Calculated properties

| Compound | Method | Shortest interatomic distance to Cu at the equilibrium adsorption site (lowest in energy) [angstrom] | Height above the topmost atom of the clean surface at the most stable adsorption site [angstrom] | QTAIM (Bader) charge at the minimum-energy site [e] | abs(μ<sub>spin</sub>) on the adatom (Hirshfeld, lowest site) [μB] |
|---|---|---|---|---|---|
| a single N adatom on Cu(110) | r2SCAN+rVV10 | 1.94 | 0.51 | -1.17 | 0.00 |